We ran r²SCAN on RbLiZnH4 (space group P21/m) and found that its nearest neighbours (Zn–H) is 1.61 Å, its nearest neighbours (Li–H) is 1.82 Å and its nearest neighbours (Rb–H) is 2.80 Å. We ran r2SCAN+U on C₂O₆PuTl (space group C2/c) and found that its nearest neighbours (C–O) is 1.27 Å, its nearest neighbours (Pu–O) is 2.37 Å and its nearest neighbours (Tl–O) is 2.90 Å.